Simulation summary

[r2SCAN] low-density amorphous InGaZnO₄ (5.24 g/cm³), In atom (with a share of the trapped electrons; neighbours O at 2.12, 2.29 and 2.41 Å; nearest metal Ga at 3.07 Å; 4.04 Å from the defect) at interstitial H (charge -1; as a hydroxyl; nearest metals Ga at 2.4 Å, Zn at 2.5 Å, Ga at 3.1 Å, Ga at 3.6 Å and Zn at 3.6 Å) (remark: such values missed their lab check, which had only other elements; a learned potential made the glass; it may ionize in a larger cell; metals trap two of the electrons, and in HSE06 such forms are almost never as stable as charge +1; includes a lasting rearrangement of the glass): quadrupole coupling C_Q of ¹¹⁵In = -295 MHz, field-gradient asymmetry η = 0.75